Computed values

## initially bare MgO(100), then modified (O replaced by 2 F: 5.7 per nm²), recoil ejection of MgF from the surface, kick along the outward normal to the group MgF as a whole with ligands that it shared with its neighbours, which has 1 Mg-O, 3 Mg-F and 2 F-Mg bonds to the surface and whose Mg lies 0.16 Å below the highest atom, 1.41 nm² cell at 0 K, one trajectory after a recoil of 16.85 eV
r²SCAN molecular dynamics results
greatest force pulling the MgF back: 4.20 eV/Å
rise of the MgF at the greatest force: 1.55 Å
angle of its flight from the normal (as the MgF comes clear): 34 degrees
kinetic energy of its lateral motion (as the MgF comes clear): 0.35 eV
kinetic energy of its rotation and vibration (as the MgF comes clear): 0.69 eV
kinetic energy of the slab (as the MgF comes clear): 2.96 eV